Simulation summary

Q: What does r²SCAN+rVV10 give for ordered Cs0.5Li0.5InCl4 (R-3)?
A: The effective mass of holes in the a–b plane is 5.7 mₑ and the hole effective mass along c is 9.7 mₑ.

Task: estimate the r2SCAN meta-GGA result for Sn2Si2O7 (P-1).
Answer: hole effective mass mh* at 12° from the b* axis 4.0 mₑ and effective hole mass along a direction 6° from the a axis 21 mₑ

Task: estimate the r²SCAN+rVV10 result for Ni3Cs2S4 (P63/mmc).
Answer: effective mass of holes in the a–b plane 1.8 mₑ

Q: What does r2SCAN meta-GGA give for BeMgS2 (I-42d)?
A: The effective mass of holes in the a–b plane is 1.1 mₑ and the hole effective mass along c is 1.0 mₑ.

Q: What does r2SCAN meta-GGA give for BeBiF5 (C2/c)?
A: The hole mass 3° off [101] is 0.42 mₑ, the hole mass 2° off [10−1] is 1.2 mₑ and the m*h,b is 43 mₑ.

Q: What does r²SCAN+rVV10 give for C8H11ClCoN3O5P (C2/m)?
A: The m*h,b is 9.8 mₑ and the hole effective mass along the a axis is 33 mₑ.

Q: What does r2SCAN meta-GGA give for RbCrSe2 (R3m)?
A: The effective mass of holes in the a–b plane is 1.8 mₑ.

Task: estimate the r2SCAN meta-GGA result for BaGeTeO6 (P-6c2).
Answer: effective mass of holes in the a–b plane 3.0 mₑ and hole effective mass along c 1.8 mₑ

Task: estimate the r2SCAN meta-GGA result for Ba(H2PO4)2 (Pccn).
Answer: m*h,b 3.9 mₑ, hole effective mass along the a axis 4.9 mₑ and hole effective mass along c 28 mₑ

Q: What does r²SCAN+rVV10 give for C6H2Cl4 (P21/c)?
A: The hole effective mass along the a axis is 1.7 mₑ.

Task: estimate the r²SCAN+U+rVV10 result for Sn2CrRbCl8 (P-1).
Answer: hole effective mass at 6 degrees from the crystallographic c direction 1.4 mₑ and effective hole mass along a direction 4° from the a axis 2.2 mₑ

Q: What does r2SCAN meta-GGA give for U2PaNa3N6 (C2/m)?
A: The hole effective mass along c is 7.2 mₑ.